Ba2Pb4TiO8 (space group I4/mmm, tetragonal) was studied in DFT-PBEsol, where its onset of strong absorption (10 per μm) equals 2.227 eV, its reflectance at 589 nm equals 27.67 %, its refractive index at 589 nm equals 3.160, its extinction coefficient at 589 nm equals 0.412, its refractive index at 193 nm equals 1.554 and its extinction coefficient at 193 nm equals 1.554. MgBi4O8 (space group P-1) was studied in r²SCANh, where its onset of strong absorption (10 per μm) equals 2.351 eV, its reflectance at 589 nm equals 23.35 %, its refractive index at 589 nm equals 2.863, its extinction coefficient at 589 nm equals 0.134, its refractive index at 193 nm equals 2.480 and its extinction coefficient at 193 nm equals 1.425. Within TASK, Hg5S4Te (space group I-4, tetragonal) is found to have an onset of strong absorption (10 per μm) of 1.858 eV, a reflectance at 589 nm of 25.42 %, a refractive index at 589 nm of 2.906, an extinction coefficient at 589 nm of 0.575, a refractive index at 193 nm of 2.024 and an extinction coefficient at 193 nm of 0.811. Within DSH, TlNbF8 (space group Amm2, orthorhombic) is found to have an onset of strong absorption (10 per μm) of 7.643 eV, a reflectance at 589 nm of 4.654 %, a refractive index at 589 nm of 1.550, an extinction coefficient at 589 nm of 0.000, a refractive index at 193 nm of 1.711 and an extinction coefficient at 193 nm of 0.000. HfRuFeGe (space group F-43m, cubic) was studied in SCAN+rVV10, where its onset of strong absorption (10 per μm) equals 1.374 eV, its reflectance at 589 nm equals 52.52 %, its refractive index at 589 nm equals 5.602, its extinction coefficient at 589 nm equals 1.900, its refractive index at 193 nm equals 1.969 and its extinction coefficient at 193 nm equals 3.019. Within mTASK, CaSn2S3 (space group P-3m1, trigonal) is found to have an onset of strong absorption (10 per μm) of 2.595 eV, a reflectance at 589 nm of 29.71 %, a refractive index at 589 nm of 3.395, an extinction coefficient at 589 nm of 0.063, a refractive index at 193 nm of 1.248 and an extinction coefficient at 193 nm of 2.400. alpha-SnSe (space group Pnma, orthorhombic) was studied in GAM, where its onset of strong absorption (10 per μm) equals 1.467 eV, its reflectance at 589 nm equals 49.75 %, its refractive index at 589 nm equals 4.761, its extinction coefficient at 589 nm equals 2.170, its refractive index at 193 nm equals 0.875 and its extinction coefficient at 193 nm equals 2.024. Experiment gives it a refractive index of 3.595 (extrapolated to infinite wavelength). VCoNiSi3 (space group R3m, rhombohedral) (+0.75% uniaxial strain along [1-100]) was studied in DFT-HSE06, where its onset of strong absorption (10 per μm) equals 1.533 eV, its reflectance at 589 nm equals 52.87 %, its refractive index at 589 nm equals 4.800, its extinction coefficient at 589 nm equals 2.665, its refractive index at 193 nm equals 1.982 and its extinction coefficient at 193 nm equals 2.648. Within TASK, C2H3AuClN (space group P21/m, monoclinic) is found to have an onset of strong absorption (10 per μm) of 4.745 eV, a reflectance at 589 nm of 8.883 %, a refractive index at 589 nm of 1.849, an extinction coefficient at 589 nm of 0.000, a refractive index at 193 nm of 1.723 and an extinction coefficient at 193 nm of 0.915. Within DFT-HSE06, LaSeH (space group P-6m2) is found to have an onset of strong absorption (10 per μm) of 3.792 eV, a reflectance at 589 nm of 21.72 %, a refractive index at 589 nm of 2.746, an extinction coefficient at 589 nm of 0.000, a refractive index at 193 nm of 2.567 and an extinction coefficient at 193 nm of 2.311. Within TASK, Mg7MnO8 (space group P4/mmm, tetragonal) is found to have an onset of strong absorption (10 per μm) of 7.124 eV, a reflectance at 589 nm of 5.866 %, a refractive index at 589 nm of 1.639, an extinction coefficient at 589 nm of 0.000, a refractive index at 193 nm of 1.813 and an extinction coefficient at 193 nm of 0.056. 2H-YCuO2 (space group P63/mmc) (-1.5% biaxial strain in the (0001) plane) was studied in DFT-PBEsol, where its onset of strong absorption (10 per μm) equals 2.884 eV, its reflectance at 589 nm equals 18.86 %, its refractive index at 589 nm equals 2.535, its extinction coefficient at 589 nm equals 0.000, its refractive index at 193 nm equals 1.801 and its extinction coefficient at 193 nm equals 0.727. Within DFT-PBEsol, BaRuO4 (space group I41/amd) is found to have an onset of strong absorption (10 per μm) of 3.012 eV, a reflectance at 589 nm of 14.45 %, a refractive index at 589 nm of 2.189, an extinction coefficient at 589 nm of 0.255, a refractive index at 193 nm of 1.918 and an extinction coefficient at 193 nm of 1.147. Within rVV10, C2N2Te (space group Cmce, orthorhombic) is found to have an onset of strong absorption (10 per μm) of 3.679 eV, a reflectance at 589 nm of 12.46 %, a refractive index at 589 nm of 2.091, an extinction coefficient at 589 nm of 0.000, a refractive index at 193 nm of 1.955 and an extinction coefficient at 193 nm of 1.126. Within sX-LDA, Sr2TiPtO6 (space group Fm-3m, cubic) is found to have an onset of strong absorption (10 per μm) of 3.986 eV, a reflectance at 589 nm of 17.35 %, a refractive index at 589 nm of 2.428, an extinction coefficient at 589 nm of 0.000, a refractive index at 193 nm of 2.296 and an extinction coefficient at 193 nm of 1.645. Within evGW0@PBEsol, Al8N2AsP3Sb2 (space group C2, monoclinic) is found to have an onset of strong absorption (10 per μm) of 2.558 eV, a reflectance at 589 nm of 30.04 %, a refractive index at 589 nm of 3.425, an extinction coefficient at 589 nm of 0.008, a refractive index at 193 nm of 1.789 and an extinction coefficient at 193 nm of 2.582.